DFT results

At the r2SCAN with spin–orbit coupling level, AlInO6W (space group P-31c) shows a r2SCAN gap with the coupling of 3.04 eV.
At the DFT (r2SCAN) level, bcc Fe (space group Im-3m) shows a reflectance (450 nm) of 48 %, a reflectance (550 nm) of 51 %, a reflectance (633 nm) of 52 % and a reflectance (650 nm) of 53 %.
According to DFT (r2SCAN), CuNbNi (space group Imm2) has a states at the Fermi level of 0.53 per eV per atom.
According to DFT (r2SCAN), CaGa2In2Ir (space group Pmma) has a quadrupole coupling size (In) of 150 MHz and a highest NQR line (In) of 24.9 MHz.
According to DFT (r2SCAN), LaLi3P2 (space group P-3m1) has a hole mass (in the ab plane) of 1.2 m_e and a hole mass (along c) of 0.29 m_e.
At the r2SCAN+U level, NiIrTeO6 (space group P-31c) shows a states at the Fermi level per eV per atom of its element (Ni 3d) of 0.048, a states at the Fermi level per eV per atom of its element (Ir 5d) of 1.56, a states at the Fermi level per eV per atom of its element (Te 5s) of 0.014, a states at the Fermi level per eV per atom of its element (Te 5p) of 0.028 and a states at the Fermi level per eV per atom of its element (O 2p) of 0.18.
According to hybrid DFT (HSE06), BaCsF12Fe3 (space group C2/c) has a computed band gap of 4.73 eV.
At the DFT (r2SCAN) level, C2CrGa2Mn3 (space group P3m1) shows a formation energy of -0.15 eV per atom.
At the DFT (r2SCAN) level, SnTaTi6 (space group Amm2) shows a mean Bader basin volume (Ti) of 14.1 Å³, a mean Bader basin volume (Ta) of 29.6 Å³ and a mean Bader basin volume (Sn) of 27.7 Å³.
At the DFT (r2SCAN) level, Ba3Cl2In2O5 (space group I4/mmm) shows a mean Bader basin volume (Ba) of 23.9 Å³, a mean Bader basin volume (In) of 12.0 Å³, a mean Bader basin volume (O) of 14.5 Å³ and a mean Bader basin volume (Cl) of 29.6 Å³.
At the DFT (r2SCAN) level, CaCu8P4 (space group I4/m) shows a reflectance (450 nm) of 45 %, a reflectance (550 nm) of 44 %, a reflectance (633 nm) of 41 % and a reflectance (650 nm) of 40 %.
According to r2SCAN+rVV10, Bi5La8Zn (space group I-4) has an elastic constant (C16) of 0.2 GPa.
According to r2SCAN+U, CdF6Np (space group Fm-3m) has a nearest neighbours (Np–F) of 2.17 Å and a nearest neighbours (Cd–F) of 2.22 Å.
According to r2SCAN+U, CrMg2O6W (space group P21/c) has a magnetisation of 0.46 T.
At the DFT (r2SCAN) level, Cl6GaLi2Sc (space group R3) shows an energy above hull of 68 meV/atom, a cohesive energy of 3.71 eV/atom and a density of 2.47 g/cm³.
According to r2SCAN+rVV10, Cs2SiTe4Zn (space group Fddd) has an electrons per atom (filled shells, Cs 5p) of 6.0, a band centre from the valence band top (filled shells, Cs 5p) of -8.67 eV, an electrons per atom (filled shells, Zn 3d) of 10, a band centre from the valence band top (filled shells, Zn 3d) of -6.61 eV, an electrons per atom (filled shells, Si 3p) of 2.5 and an electrons per atom (filled shells, Te 5s) of 1.8.